Calculated properties

DFT-HSE06 gives Co substituting for Mo next to O substituting for S in free-standing single-layer 2H-MoS2 (remark: such sites, shapes and spins missed their lab check) a Bader net charge on oxygen in charge state -2 of -1.09 e.